compound, space group, system, theory, result
Cu2Ni3Ge2, R-3m, "neutral interstitial C, simulation box of 28 atoms", SOGGA, density of states within about 0.4 eV of the Fermi energy 0.439 states/eV per atom
Ba8Bi5Se, I-4, "neutral missing Bi atom (site 2 of 2), simulation box of 28 atoms", N12, density of states within about 0.4 eV of the Fermi energy 0.169 states/eV per atom
MgPtAl, Pnma, -, HSE06 hybrid DFT, density of states within about 0.4 eV of the Fermi energy 0.291 states/eV per atom
Zr6AuSn2, P31m, "neutral Sn antisite on the Zr site (4-fold site), simulation box of 27 atoms", r2SCAN+SOC, density of states within about 0.4 eV of the Fermi energy 0.781 states/eV per atom
Ba4Ge2O, P2_1/m, "Al replacing Ge (site 1 of 2), 1/8 substitution", HSE12s, density of states within about 0.4 eV of the Fermi energy 0.343 states/eV per atom
Zr3Sc3Sn2, Fmmm, -, SCAN, density of states within about 0.4 eV of the Fermi energy 1.170 states/eV per atom
Nb4AlSnC2, P-6m2, "Ge replacing C, 1/8 substitution", r2SCAN meta-GGA, density of states within about 0.4 eV of the Fermi energy 0.464 states/eV per atom
Mn2AlZn, P4/mmm, -, optB86b-vdW, density of states within about 0.4 eV of the Fermi energy 0.669 states/eV per atom; spin polarisation in the vicinity of the Fermi level -35.26 %; highest spin moment of any atom 2.659 Bohr magnetons
A15 V3Sn, -, -, vdW-DF3-opt2, density of states within about 0.4 eV of the Fermi energy 1.392 states/eV per atom
TiCo2NiSi5, P3m1, "Nb substituting for Ti, 1 in 4", HSE12s, density of states within about 0.4 eV of the Fermi energy 0.274 states/eV per atom
CaCu4In, F-43m, "Sr substituting for Ca, 1 in 4", r2SCAN meta-GGA, density of states within about 0.4 eV of the Fermi energy 0.417 states/eV per atom
MgAu6, P4/mmm, -, DFT (PBEsol), density of states within about 0.4 eV of the Fermi energy 0.279 states/eV per atom
CaAuBi2, P4/nmm, "neutral missing Au atom, simulation box of 32 atoms", r2SCAN meta-GGA, density of states within about 0.4 eV of the Fermi energy 0.523 states/eV per atom
Nb2AlC MAX phase, -, -, r2SCAN meta-GGA, density of states within about 0.4 eV of the Fermi energy 0.338 states/eV per atom
Hf2Cu2Ga, P4/mbm, "Li substituting for Ga, 1 in 6", r2SCAN+SOC, density of states within about 0.4 eV of the Fermi energy 0.598 states/eV per atom
B2 cobalt aluminide, Pm-3m, -, DFT-LDA, density of states within about 0.4 eV of the Fermi energy 0.492 states/eV per atom